Simulation summary

1. bare (110)-oriented molybdenum surface, ordered monolayer of the sulfonic acid C10H5F17O3S (R-SO3H → RSO3* + ½ H2, R = 1H,1H,2H,2H-perfluorodecyl), molecular coverage 3.58 nm⁻², 1 per periodic cell: optB88-vdW on rev-vdW-DF2 geometries (remark: not checked against measurements; noisy by about 0.05 eV) work function of the bare surface 4.85 eV
2. bare (111)-oriented iridium surface, ordered monolayer of the phosphonic acid C12H27O3P (R-PO(OH)2 → RPO3* + H2, R = dodecyl), molecular coverage 5.24 nm⁻², 1 per periodic cell: optB88-vdW on rev-vdW-DF2 geometries (remark: not checked against measurements; noisy by about 0.05 eV) work function of the bare surface 5.77 eV
3. bare (110)-oriented niobium surface, ordered monolayer of the amine C4H11N (R-NH2 → RNH2*, R = butyl), molecular coverage 4.34 nm⁻², 1 per periodic cell: optB88-vdW on rev-vdW-DF2 geometries (remark: not checked against measurements; noisy by about 0.05 eV) work function of the bare surface 4.71 eV
4. bare β-Mo2N(001), ordered monolayer of the carboxylic acid C13H26O2 (R-COOH → RCOO* + ½ H2, R = dodecyl), molecular coverage 5.54 nm⁻², 1 per periodic cell: optB88-vdW on rev-vdW-DF2 geometries (remark: not checked against measurements; r2SCAN+rVV10's magnetism here may be an artefact; noisy by about 0.05 eV) work function of the bare surface 4.15 eV
5. bare ZrN(100) surface, ordered monolayer of the thiol C10H5F17S (R-SH → RS* + ½ H2, R = 1H,1H,2H,2H-perfluorodecyl), molecular coverage 3.82 nm⁻², 2 per periodic cell: optB88-vdW on rev-vdW-DF2 geometries (remark: not checked against measurements; noisy by about 0.05 eV) work function of the bare surface 2.70 eV
6. bare (111)-oriented aluminum surface, ordered monolayer of the carboxylic acid C11H5F17O2 (R-COOH → RCOO* + ½ H2, R = 1H,1H,2H,2H-perfluorodecyl), molecular coverage 2.9 nm⁻², 1 per periodic cell: rev-vdW-DF2 (remark: not checked against measurements) work function of the bare surface 4.24 eV
7. bare RuO2(110) surface, ordered monolayer of the phosphonic acid C8H19O3P (R-PO(OH)2 → RPO3H* + H*, R = octyl, H* on a surface anion), molecular coverage 3.4 nm⁻², 2 per periodic cell: r2SCAN+rVV10 on rev-vdW-DF2 geometries (remark: not checked against measurements; r2SCAN+rVV10's magnetism here may be an artefact) work function of the bare surface 5.61 eV
8. bare (110)-oriented copper surface, ordered monolayer of the amine C18H39N (R-NH2 → RNH2*, R = octadecyl), molecular coverage 5.58 nm⁻², 1 per periodic cell: optB88-vdW on rev-vdW-DF2 geometries (remark: not checked against measurements; noisy by about 0.05 eV) work function of the bare surface 4.77 eV
9. bare Ti(0001), ordered monolayer of the amine C6H7N (R-NH2 → RNH2*, R = phenyl), 4.49 molecules per nm², 2 per cell: rev-vdW-DF2 (remark: not checked against measurements; r2SCAN+rVV10's magnetism here may be an artefact) work function of the bare surface 4.59 eV
10. bare NiAl(110) surface, ordered monolayer of the phosphonic acid C12H27O3P (R-PO(OH)2 → RPO3* + H2, R = dodecyl), molecular coverage 3.46 nm⁻², 2 per periodic cell: optB88-vdW on rev-vdW-DF2 geometries (remark: not checked against measurements; noisy by about 0.05 eV) work function of the bare surface 4.90 eV
11. bare CoSi2(111), ending in a Si-Co-Si trilayer, ordered monolayer of the phosphonic acid C12H27O3P (R-PO(OH)2 → RPO3H* + ½ H2, R = dodecyl), molecular coverage 4.1 nm⁻², 2 per periodic cell: optB88-vdW on rev-vdW-DF2 geometries (remark: not checked against measurements; noisy by about 0.05 eV) work function of the bare surface 5.32 eV
12. bare RuAl(110) surface, ordered monolayer of the carboxylic acid C19H38O2 (R-COOH → RCOO* + ½ H2, R = octadecyl), molecular coverage 5.32 nm⁻², 2 per periodic cell: optB88-vdW on rev-vdW-DF2 geometries (remark: not checked against measurements; r2SCAN+rVV10's magnetism here may be an artefact; noisy by about 0.05 eV) work function of the bare surface 4.92 eV